{"compound": "bare bixbyite Y2O3(111)", "system": "recoil ejection of O from the surface, recoil of the topmost O atom (3 O-Y bonds to the surface) at 25° to the outward normal, random open azimuth, 1.94 nm² supercell at 0 K", "method": "r2SCAN meta-GGA", "remark": "on a coarse k-mesh that may miss the band edges", "calculated electronic band gap of the surface slab before the recoil impulse [eV]": 3.63}
{"compound": "Si₀.₅Ge₀.₅(100)-(2 × 1) with singly H-capped dimer atoms and 1.6 × 10¹⁴ cm⁻² of added O", "system": "recoil ejection of SiHO from the surface, outward normal recoil on the SiHO moiety as a whole, bridging ligands shared with neighbours included, surface coordination 2 Si-Ge/1 O-Si, Si 1.36 Å down from the highest atom, 1.22 nm² surface cell, 0 K", "method": "r2SCAN meta-GGA", "remark": "on a coarse k-mesh that may miss the band edges", "calculated electronic band gap of the surface slab before the recoil impulse [eV]": 1.80}